With r2SCAN+U, we obtain for MnSO4 (manganese sulfate) in Cmcm a net magnetic moment μ of 0.0 Bohr magnetons per atom.
Calculations on CuPtScDy in Pmc2_1 with r²SCAN (remark: 4f moments left out) yield a net magnetic moment μ of 0.0 Bohr magnetons per atom.
With r²SCAN, we obtain for Al6Ru in Cmcm a net magnetic moment μ of 0.0 Bohr magnetons per atom.
With r2SCAN+U, we obtain for Gd2V2O7 in P-1 (remark: the magnetic order is undecided) a net magnetic moment μ of 0.8 Bohr magnetons per atom.
Calculations on LiNb3O8 in P21/c with r²SCAN yield a net magnetic moment μ of 0.0 Bohr magnetons per atom.
With r²SCAN, we obtain for Nb3Nd2Si4 in Pnma (remark: 4f moments left out) a net magnetic moment μ of 0.0 Bohr magnetons per atom.
With r²SCAN, we obtain for Zn4Ca in I4/mmm a net magnetic moment μ of 0.0 Bohr magnetons per atom.
With r2SCAN+rVV10, we obtain for FeSb3C8N8H20F24 in P1 (remark: the magnetic order is undecided) a net magnetic moment μ of 0.0 Bohr magnetons per atom.
Calculations on HgCdS2 in P3m1 with r2SCAN+rVV10 yield a net magnetic moment μ of 0.0 Bohr magnetons per atom.
Calculations on MgTeO4 in P2_1/c with r²SCAN yield a net magnetic moment μ of 0.0 Bohr magnetons per atom.
With r2SCAN+rVV10, we obtain for wilkmanite (trinickel tetraselenide) in C2/m a net magnetic moment μ of 0.1 Bohr magnetons per atom.
Calculations on IrMo3 in Pm-3n with revTPSS yield a net magnetic moment μ of 0.0 Bohr magnetons per atom.